Computed values

| compound | symmetry | method | average volume per atom [Å3/atom] |
|---|---|---|---|
| LaMgAl4 | F-43m | DFT-LDA | 20.0 |
| CsRbRuCl4Br2 | I-4m2 | r2SCAN meta-GGA | 30.5 |
| W₂Ru₇Co | P3m1 | HSEsol | 13.4 |
| K2MgCl2Br2 | I4/mmm | SCAN | 28.4 |